Calculated properties

- W$_3$VCN$_3$ (Amm2, orthorhombic): MACE-MPA-0 (machine-learned potential) VRH shear modulus G 171.6 GPa, Young's modulus (Voigt–Reuss–Hill average) 449.6 GPa, Voigt-Reuss-Hill Poisson ratio ν$_{VRH}$ 0.310, polycrystalline longitudinal elastic wave velocity v$_l$ 6.673 km s⁻¹, transverse sound velocity v$_t$ of the polycrystalline aggregate 3.502 km s⁻¹, Debye temperature from elastic constants 546.0 K
- CuPt$_5$ (Cmmm, orthorhombic): EAM (force field) VRH shear modulus G 74.55 GPa, Young's modulus (Voigt–Reuss–Hill average) 205.1 GPa, Voigt-Reuss-Hill Poisson ratio ν$_{VRH}$ 0.376, polycrystalline longitudinal elastic wave velocity v$_l$ 4.312 km s⁻¹, transverse sound velocity v$_t$ of the polycrystalline aggregate 1.925 km s⁻¹, Debye temperature from elastic constants 266.5 K
- Al$_2$In$_3$N$_3$P$_2$ (Cm, monoclinic): PET-OMAD-S (machine-learned potential) VRH shear modulus G 48.00 GPa, Young's modulus (Voigt–Reuss–Hill average) 125.5 GPa, Voigt-Reuss-Hill Poisson ratio ν$_{VRH}$ 0.308, H$_V$ (empirical estimate) 7.248 GPa, polycrystalline longitudinal elastic wave velocity v$_l$ 5.863 km s⁻¹, transverse sound velocity v$_t$ of the polycrystalline aggregate 3.089 km s⁻¹
- Cd$_3$HgSTe$_3$ (P3m1, trigonal): MACE-MPA-0 (machine-learned potential) VRH shear modulus G 12.33 GPa, Young's modulus (Voigt–Reuss–Hill average) 33.15 GPa, elastic tensor component C$_{11}$ 53.69 GPa, elastic tensor component C$_{12}$ 29.79 GPa, elastic tensor component C$_{13}$ 23.12 GPa, elastic tensor component C$_{33}$ 60.19 GPa
- In7P2As4Sb (R3m): PET-OMAD-S (machine-learned potential) VRH shear modulus G 24.50 GPa, Young's modulus (Voigt–Reuss–Hill average) 63.80 GPa, elastic tensor component C$_{11}$ 90.84 GPa, elastic tensor component C$_{12}$ 37.78 GPa, elastic tensor component C$_{13}$ 31.75 GPa, elastic tensor component C$_{33}$ 100.1 GPa
- SnAl$_2$O$_5$ (Cmcm, orthorhombic): PET-MAD-S 1.6+D3(BJ) (machine-learned potential) VRH shear modulus G 84.96 GPa, Young's modulus (Voigt–Reuss–Hill average) 221.0 GPa, Voigt-Reuss-Hill Poisson ratio ν$_{VRH}$ 0.301, polycrystalline longitudinal elastic wave velocity v$_l$ 7.866 km s⁻¹, transverse sound velocity v$_t$ of the polycrystalline aggregate 4.198 km s⁻¹, Debye temperature from elastic constants 630.1 K
- YLuO$_4$ (Cm, monoclinic): PET-OMat-S+D3(BJ) (machine-learned potential) VRH shear modulus G 65.56 GPa, Young's modulus (Voigt–Reuss–Hill average) 172.9 GPa, Voigt-Reuss-Hill Poisson ratio ν$_{VRH}$ 0.318, polycrystalline longitudinal elastic wave velocity v$_l$ 5.792 km s⁻¹, transverse sound velocity v$_t$ of the polycrystalline aggregate 2.990 km s⁻¹, Debye temperature from elastic constants 430.9 K
- Mg$_2$Cl$_3$Br (Pmm2, orthorhombic): rVV10 VRH shear modulus G 7.43 GPa, Young's modulus (Voigt–Reuss–Hill average) 19.67 GPa, Voigt-Reuss-Hill Poisson ratio ν$_{VRH}$ 0.323